Simulation summary

AgMgInS3 (space group No. 9); the study of doping limits (r²SCAN, against HSE06's band edges); p-type doping limit relative to the valence band maximum: 0.78 eV; n-type doping limit (E_CBM − EF): 0.37 eV; lower of the two doping limits, each measured into the gap from its band edge: 0.37 eV